First-principles data

crystal & space group & theory & result \\
\hline
Hf3Ag4 intermetallic & I4/mmm & r²SCAN & Drude plasma energy ħΩ_p 3.37 eV; rms band velocity at the Fermi level 4.97 ×10⁵ m/s; λ × ρ0 22.8 ×10⁻¹⁶ Ω m²; lowest free-carrier plasma energy 2.10 eV; ħω_p (max) 3.85 eV; ρλ along the most favorable axis 17.7 ×10⁻¹⁶ Ω m² \\
calcium gold phosphide (Ca2AuP) & R3m & r²SCAN+SOC & magnitude of the valence-band spin splitting 0.00 meV; CB spin splitting 180 meV; linear spin-splitting coefficient of the conduction band 0.77 eV Å \\
C17H12ClNO5 & P-1 & r²SCAN+rVV10 & EFG Vzz (N) -8.29 ×10²¹ V/m²; asymmetry parameter of the electric field gradient at N 0.05; magnitude of the N quadrupole coupling constant 4.10 MHz; highest N NQR frequency 3.13 MHz; EFG Vzz (Cl) 35.2 ×10²¹ V/m²; asymmetry parameter of the electric field gradient at Cl 0.15 \\
Ti3VW intermetallic & P-1 & r²SCAN & ρλ figure of merit along the worst transport axis 21.1 ×10⁻¹⁶ Ω m² \\
EuNi(OH)2Cl2 & P3m1 & r²SCAN+U+rVV10 & volume per atom 14.7 Å³ per atom \\
NTe2O7 & Pnma & r²SCAN+rVV10 & average QTAIM atomic volume of N 5.2 Å³; average QTAIM atomic volume of Te 17.1 Å³; average QTAIM atomic volume of O 15.0 Å³ \\
SnSbSe3 & P21/m & r²SCAN+rVV10 & average QTAIM atomic volume of Sn 20.2 Å³; average QTAIM atomic volume of Sb 22.1 Å³; average QTAIM atomic volume of Se 30.4 Å³ \\
chromium tungsten nitride (CrWN2) & Amm2 & HSE & smallest principal electron effective mass 0.027 m_e; electron effective mass along the heaviest direction 4.5 m_e; electron density-of-states effective mass 0.37 m_e; 300 K effective density of conduction-band states NC 5.6e+18 cm^-3; hole eff. mass 0.054 m_e; smallest principal hole effective mass 0.019 m_e \\